Simulation summary

According to r2SCAN+rVV10, the reaction (O)2Si(SiCl3)Cl* + H2O → (O)2Si(SiCl3)(OH)* + HCl (co-reactant's ligand exchange; following O-H* + Si2Cl6 → O-Si(SiCl3)Cl2* + HCl and then O-H* + O-Si(SiCl3)Cl2* → (O)2Si(SiCl3)Cl* + HCl; the grafted Si is bonded to two O of the surface; SiCl3 = trichlorosilyl) on amorphous SiO2 with 4.1 OH per nm² (1.45 nm² cell) (remark: one patch of a glass that a learned potential made) has a highest occupied level of the slab relative to the vacuum level before the reaction of -7.72 eV, a lowest unoccupied eigenvalue of the slab prior to the step (E_vac = 0) of -2.05 eV, a change in outward dipole moment per cell from the initial surface to the transition state of -0.30 e Å and a Hirshfeld (stockholder) charge of the reacting Si atom in the transition structure of 0.43 e.